Simulation summary

r²SCAN+rVV10 gives rhombohedral Y₈GaGe₃Te₄ in R-3m, rhombohedral a closest Y–Ge contact distance of 2.89 Å, a closest Y–Ga contact distance of 2.92 Å and a closest Y–Te contact distance of 3.12 Å. r2SCAN meta-GGA gives tetragonal BaSr₃Zn₂ in P4mm, tetragonal a closest Sr–Zn contact distance of 3.35 Å and a closest Ba–Zn contact distance of 3.47 Å. r²SCAN+rVV10 gives Rb2LiNpCl6 in Fm-3m a closest Li–Cl contact distance of 2.51 Å, a closest Np–Cl contact distance of 2.71 Å and a closest Rb–Cl contact distance of 3.69 Å. r²SCAN+rVV10 predicts that hexagonal Ba₂CuZn in P6₃/mmc, hexagonal has a closest Cu–Zn contact distance of 2.61 Å and a closest Ba–Cu contact distance of 3.35 Å. r2SCAN meta-GGA gives Y2SnF8 in C2/m a closest Y–F contact distance of 2.24 Å and a closest Sn–F contact distance of 2.41 Å. r²SCAN+rVV10 predicts that RaPbBr4 in P4/mmm has a closest Pb–Br contact distance of 3.21 Å and a closest Ra–Br contact distance of 3.36 Å. r²SCAN+U gives monoclinic Ba₂CuMgFe₂F₁₄ in C2/c, monoclinic a closest Cu–F contact distance of 1.90 Å, a closest Fe–F contact distance of 1.91 Å, a closest Mg–F contact distance of 2.05 Å and a closest Ba–F contact distance of 2.65 Å. r2SCAN meta-GGA gives trigonal Ca₂CoGa₆ in P-3m1, trigonal a closest Co–Ga contact distance of 2.48 Å and a closest Ca–Ga contact distance of 3.04 Å. r2SCAN meta-GGA predicts that Ca4ZnTa3N8 in R-3m has a closest Ta–N contact distance of 2.13 Å, a closest Zn–N contact distance of 2.25 Å and a closest Ca–N contact distance of 2.37 Å. r²SCAN+U predicts that red bronze KMo₃O₉ has a closest Mo–O contact distance of 1.68 Å and a closest K–O contact distance of 2.63 Å. r2SCAN meta-GGA predicts that NbCoRuZn in F-43m has a closest Co–Zn contact distance of 2.61 Å, a closest Nb–Co contact distance of 2.61 Å and a closest Nb–Ru contact distance of 2.61 Å. r²SCAN+U+rVV10 gives tetragonal RaMnI₄ in I4₁/amd, tetragonal a closest Mn–I contact distance of 2.70 Å and a closest Ra–I contact distance of 3.57 Å. r2SCAN meta-GGA gives monoclinic HfAuSi in C2/m, monoclinic a shortest Si–Si distance of 2.35 Å, a closest Au–Si contact distance of 2.51 Å and a closest Hf–Si contact distance of 2.76 Å. r2SCAN meta-GGA gives monoclinic Pm₄N₂S₃ in C2/m, monoclinic a closest Pm–N contact distance of 2.22 Å and a closest Pm–S contact distance of 2.81 Å. r²SCAN+rVV10 gives triclinic C₆H₇K₂NO₉S in P-1, triclinic a closest K–O contact distance of 2.66 Å. r2SCAN meta-GGA gives orthorhombic La₃PdPt₃ in Imm2, orthorhombic a closest Pd–Pt contact distance of 2.64 Å, a shortest Pt–Pt distance of 2.84 Å and a closest La–Pt contact distance of 2.97 Å. r2SCAN meta-GGA gives rhombohedral Ru₄Al₃Si in R-3m, rhombohedral a closest Ru–Si contact distance of 2.50 Å and a closest Ru–Al contact distance of 2.53 Å. r2SCAN meta-GGA gives Y3ZnN in Pm-3m a closest Y–N contact distance of 2.38 Å and a closest Y–Zn contact distance of 3.37 Å. r2SCAN meta-GGA gives monoclinic Y₈C₃O₂ in C2/m, monoclinic a closest Y–O contact distance of 2.38 Å and a closest Y–C contact distance of 2.43 Å. r2SCAN meta-GGA gives cubic Zn₂TiO₄ in Fd-3m, cubic a closest Ti–O contact distance of 1.84 Å and a closest Zn–O contact distance of 2.10 Å. r2SCAN meta-GGA predicts that monoclinic FrAg(NO₃)₂ in C2/m, monoclinic has a closest N–O contact distance of 1.24 Å, a closest Ag–O contact distance of 2.28 Å and a closest Fr–O contact distance of 3.19 Å. r2SCAN meta-GGA predicts that CaScIn2 in Fm-3m has a closest Ca–In contact distance of 3.19 Å and a closest Sc–In contact distance of 3.19 Å. r²SCAN+rVV10 predicts that tetragonal Sr₃BiS₄ in I4/mmm, tetragonal has a closest Bi–S contact distance of 2.91 Å and a closest Sr–S contact distance of 2.96 Å. r2SCAN meta-GGA gives KAmPO4 in Pnma a closest P–O contact distance of 1.54 Å, a closest Am–O contact distance of 2.58 Å and a closest K–O contact distance of 2.67 Å.